Simulation summary

amorphous Ga-Zn mixed oxide with a molar Ga-to-Zn ratio of 1:1, Ga atom (bonded to 4 O; 3.46 Å from the defect) at interstitial H (charge +1; as a hydroxyl; nearest metals Ga at 2.3 Å, Zn at 2.4 Å, Zn at 2.5 Å, Ga at 2.7 Å and Ga at 2.8 Å) / LAK on r²SCAN geometries (remark: such values missed their lab check; a learned potential made the glass) / nuclear quadrupole coupling constant C_Q of ⁷¹Ga 36.2 MHz
amorphous In-Zn mixed oxide with a molar In-to-Zn ratio of 1:2, Zn atom (bonded to 4 O; 3.90 Å from the defect) at an O vacancy with one H 4.2 Å away (charge -1; as H on metal; the missing O was bonded to 2 In and 2 Zn; the metals nearest to the vacant site are In at 1.6 Å, Zn at 2.0 Å, Zn at 2.5 Å, In at 3.1 Å and Zn at 3.3 Å) / LAK on r²SCAN geometries (remark: such values missed their lab check; a learned potential made the glass; it may ionize in a larger cell; metals trap two of the electrons, and in HSE06 such forms are almost never as stable as charge +1) / C_Q(⁶⁷Zn) 17.0 MHz